Computed values

At the MS-B86bl level, Bi at the vanadium position in CV<sub>2</sub> [P-3m1, No. 164] (1 out of 18) (remark: doubtful: it includes the strain energy of another functional's geometry) shows a substitution energy of 5.27 eV.